With rev-vdW-DF2//r2SCAN+rVV10, we obtain for the reaction SiHCl(g) → SiHCl* (addition to dangling bonds; the Si atom bridges the two sites) at two neighbouring top atoms (bare C and bare C) on otherwise H-saturated 4H-SiC(000-1) (periodic surface cell, 0.98 nm²) (remark: not checked against measurements) an E(product) − E(separated reactants) of -4.67 eV.